Calculated properties

- CoV3(PO4)6 in P1, No. 1: r²SCAN+U electron density of states mass 12 m_e, effective density of conduction states at 300 K 1.1e+21 per cm³, distance to the next conduction band of its spin 0.00 eV, distance to the conduction bottom of the other spin 0.01 eV, hole mass 9.9 m_e, hole density of states mass 9.1 m_e
- leiteite (zinc metaarsenite): r²SCAN+rVV10 hole mass (at 2° from the normal to the bc plane) 2.4 m_e, hole mass (at 2° from c) 4.0 m_e, hole mass (along b) 5.7 m_e
- NpOBr4 in I4/m: r²SCAN+rVV10 mean electron mass 3.70 electron masses
- V3InC in Cmcm: r²SCAN states at the Fermi level per eV per atom of its element (V 3d) 0.50, states at the Fermi level per eV per atom of its element (In 5s) 0.013, states at the Fermi level per eV per atom of its element (In 5p) 0.093, states at the Fermi level per eV per atom of its element (C 2p) 0.025